| crystal | symmetry | case | functional | remark | result |
|---|---|---|---|---|---|
| Ag2CaSe4Si | #23 | (100) slab, thickness t = 3.5 Å | DFT (r2SCAN) | - | mean distance to the nearest neighbour 2.470 Å; distance between the film's outermost nuclei 2.321 Å; shortest distance between two atoms 2.330 Å |
| MoSi10W4 | #71 | - | SCAN | - | density of states within about 0.4 eV of the Fermi level 0.092 states/eV per atom |
| Co2GaW | #123 | neutral Ga-on-W antisite (Ga_W), relative to the pure elements, supercell of 32 atoms | SOGGA11 | doubtful: it includes the strain energy of another functional's geometry | formation energy 0.06 eV |
| GeS3Sn2 | - | nanosheet | DFT-PBEsol | - | formation energy -0.34 eV/atom |
| AsBi2Se | #166 | (11-20) slab, thickness t = 10.2 Å | r2SCAN+D3(BJ)+SOC | - | density of states within about 0.2 eV of the Fermi level 0.265 states/eV per atom |
| AlFe2Mn | #216 | neutral Al-on-Mn antisite (Al_Mn), relative to the pure elements, supercell of 32 atoms | rMS-RPBEl | doubtful: it includes the strain energy of another functional's geometry | formation energy -5.46 eV |
| Co3Ni2Pd | #187 | (11-20) slab, thickness t = 7.6 Å | vdW-DF2 | doubtful: it includes the strain energy of another functional's geometry | surface energy 1.41 J/m2 |
| HfMoRhZr | #99 | neutral vacancy on the Hf sublattice (V_Hf), 32 atoms per supercell | DFT-PBEsol | - | density of states within about 0.4 eV of the Fermi level 0.844 states/eV per atom |
| Sn2SSe3 | Pmn21 | - | HSEsol | doubtful | mean electron effective mass 0.33 m_e |
| GaGeTa2V2 | #12 | - | DFT-PBEsol | - | bulk modulus 201 GPa |
| CaSr2Zn9 | #12 | (100) slab, thickness t = 13.5 Å | HISS | doubtful: it includes the strain energy of another functional's geometry | surface energy 0.63 J/m2 |
| CrAu8 | I4/mmm | Pt substituting for Au (next to 10 Au and 2 Cr), 1 in 24 | DFT-PBEsol | - | density of states within about 0.4 eV of the Fermi level 0.423 states/eV per atom; spin polarisation near the Fermi level 22.83 %; largest spin moment on one atom 3.713 μB |
| Ga4Ir3Pt | #123 | - | MACE-MPA-0 (machine-learned potential) | - | bulk modulus 233 GPa |
| perovskite CaO3Ti | #62 | Bi at the Ti position (Bi_Ti), 1-in-8 replacement | RS-DDH | doubtful | net spin moment of the cell 0.500 μB; largest spin moment on one atom 0.086 μB |
| Br5Na3Rb2 | #12 | (010) slab, thickness t = 8.9 Å | DFT (r2SCAN) | - | electron affinity 1.58 eV |
| GePd5RuSi2 | #38 | (110) slab, thickness t = 6.9 Å | hybrid DFT (HSE06) | doubtful: it includes the strain energy of another functional's geometry | surface energy 1.55 J/m2 |
| Cs2Y2S3Te | P3m1 | - | hybrid DFT (HSE06) | - | theoretical band gap 1.71 eV |
| Ge2Ni3 | #166 | (0001) slab, thickness t = 12.2 Å | SG4 | - | density of states within about 0.2 eV of the Fermi level 0.615 states/eV per atom |
| C2Cr3Mo | #42 | - | DFT-PBEsol | - | density of states within about 0.4 eV of the Fermi level 0.849 states/eV per atom; energy of mixing from Cr2C and Mo2C in the I4/mcm structure 59.16 meV/atom |
| BiInS2 | - | slab model of the (100) surface, ~12 Å thick, indexed on the ordered crystal's axes | HISS+SOC | doubtful | work function 4.86 eV |
| PtS6SnTa | - | neutral vacancy on the S sublattice (V_S) (next to 1 Pt and 2 Sn) in a sheet, 27 atoms per supercell | DFT-PBEsol | - | height between the outermost atoms 3.301 Å; mean outward shift of the defect site's first shell of neighbours 0.000 Å; largest shift of a host atom 0.678 Å |
| Ta5Co | Cmmm | (010) surface, 19.9 Å film | PET-OMat-S (machine-learned potential) | - | surface energy 2.51 J/m2 |
| AgBaZn2 | #166 | (11-20) slab, thickness t = 9.0 Å | DFT (r2SCAN) | - | mean distance to the nearest neighbour 2.784 Å; distance between the film's outermost nuclei 7.546 Å; shortest distance between two atoms 2.528 Å |
| Al3Y4Zn | #123 | (110) slab, thickness t = 7.5 Å | DFT (LDA) | doubtful: it includes the strain energy of another functional's geometry | surface energy 1.42 J/m2 |
| Ge7SSe5Te | #8 | neutral interstitial H (H_i), relative to the pure elements, supercell of 42 atoms | DFT (LDA) | doubtful: it includes the strain energy of another functional's geometry | formation energy 0.91 eV |
| edgarite (FeNb3S6) | - | Cr at the Fe position (Cr_Fe), 1-in-4 replacement | DFT (r2SCAN) | doubtful: the run may have ended in a false, metastable or unconverged electronic or spin state | lattice constant a 5.774 Å; lattice constant c 11.87 Å; mean distance from the doped site to its 6 nearest neighbours 2.413 Å; change in volume per atom 1.114 % |
| NiRh8 | #139 | (110) slab, thickness t = 5.6 Å | hybrid DFT (HSE06) | doubtful: it includes the strain energy of another functional's geometry | surface energy 2.44 J/m2 |
| Ti3WGe4Si4 | P2 | Nb substituting for Ti (next to 6 Ge, 4 Si, 2 Ti and 2 W), 1 in 6 | DFT-PBEsol | - | density of states within about 0.4 eV of the Fermi level 0.401 states/eV per atom |
| AgCuGa | P-6m2 | neutral B interstitial, 36-atom cell, from the pure elements | SevenNet-0 (machine-learned potential) | - | formation energy 1.41 eV |
| BaSn2Sr5Te8 | #38 | - | PET-OMAD-S (machine-learned potential) | - | transverse speed of sound in a polycrystal 1.885 km/s; elastic Debye temperature 189.1 K |
| BaVAs2O8 | C2/m | (100) surface, 4.1 Å film | r2SCAN+SOC | - | ionization energy 6.58 eV |
| Br4ClInK4 | #87 | - | DFT (r2SCAN) | - | formation energy -1.85 eV/atom |